DFT results

Pt replacing As (PtAs) in monoclinic diarsenic triselenide (4e Wyckoff site, 3 Se neighbours, mean distance 2.42 Å) was studied in DD-RSH-CAM, where its shortest Pt–Se bond length, q = -2 equals 2.39 Å, its Δr(Pt) from the lattice site, q = -2 equals 1.85 Å, its shortest Pt–Se bond length, q = -3 equals 2.39 Å and its Δr(Pt) from the lattice site, q = -3 equals 1.22 Å. Within r2SCAN+rVV10, Pt on Bi's site in rhombohedral Bi2Se3 [R-3m] is found to have a shortest Pt–Se bond length, q = +1 of 2.54 Å, a Δr(Pt) from the lattice site, q = +1 of 0.33 Å, a shortest Pt–Se bond length, q = -1 of 2.48 Å and a Δr(Pt) from the lattice site, q = -1 of 0.33 Å.